Within HSE06-D3(BJ)//r2SCAN+rVV10 with a ωB97M-V cluster correction, the etch step (*O)3SiF + HF(g) + MeOH(g) → (*O)2SiF2 + *OH + CH3OH(g) (HF breaking the Si-O back bond, with MeOH as the proton's relay) on a-SiO2 (4.1 OH/nm²) (1.45 nm² slab cell, reaction at the Si with starting bonds of 1.58 Å to F and 1.60, 1.61 and 1.63 Å to O, of which the 1.63 Å one is cleaved) (remark: r2SCAN+rVV10 missed its lab check on barriers; one patch of a glass that a learned potential made; one site of one small amorphous model; the reference surface relaxed to a lower form; the surface is metastable, as it has a lower form) is found to have an activation barrier (from the adsorbed state) of 0.68 eV, a transition-state energy (relative to the separated reactants) of -0.55 eV, a reverse barrier (from the adsorbed products) of 1.45 eV and an overall barrier (largest rise from any state to a later one, desorption included) of 0.71 eV.